Computed values

With HISS, we obtain for interstitial H near the interface of orthorhombic Hf0.5Zr0.5O2(100) on amorphous SiO2 (4.1 Å into the orthorhombic Hf0.5Zr0.5O2 from interface 1, bonded to 1 O at charge +1, bonded to 1 Hf + 1 Zr at charge -1) (remark: one site in one model; the same calculation in HSE06 missed its lab check) an ε(+1/-1) − E_VBM (orthorhombic Hf0.5Zr0.5O2) of 4.56 eV.